Simulation summary

formula, symmetry, theory, result
Ta2MoN, Pmn21, r2SCAN meta-GGA, density 14.03 g/cm³; energy above competing phases 100 meV/atom; cohesive energy 7.28 eV/atom; states at Fermi level 0.45 per eV per atom
orthorhombic SrBi2NiSe5, Cmcm, r2SCAN meta-GGA, largest atomic moment 1.39 μB; magnetisation 0.00 T; lead of parallel spins over the best other order -17 meV per magnetic atom